First-principles data

r2SCANh run on LiPbCoH₆ (P3m1) finished: calculated lowest direct band-gap energy E_dir = 3.101 eV
HSE06 run on ordered Sn₀.₅Ge₀.₅Se₀.₅Te₀.₅ (R3m) finished: calculated lowest direct band-gap energy E_dir = 0.653 eV
HSE06+D3(BJ) run on CN₆O (Pnma), 2 GPa finished: calculated lowest direct band-gap energy E_dir = 4.699 eV, median of the energy distribution of optical transitions = 7.760 eV
HSEsol run on C₆H₁₈N₈O₆S₂ (P1̄), (001)-plane biaxial strain: -3.6% finished: calculated lowest direct band-gap energy E_dir = 4.165 eV
HSE06 run on PbLa₂O₄ (Fd3̄m) finished: calculated lowest direct band-gap energy E_dir = 4.098 eV
r2SCAN+D3(BJ)-ATM run on Cd3Zn5S6Te2 (P3m1), +1.6% biaxial strain in the (0001) plane finished: calculated lowest direct band-gap energy E_dir = 0.762 eV
rVV10 run on PbBi4S7 (Cm) finished: calculated lowest direct band-gap energy E_dir = 0.773 eV
SOGGA run on PbSnCdSe₃ (P2₁/m) finished: calculated lowest direct band-gap energy E_dir = 0.797 eV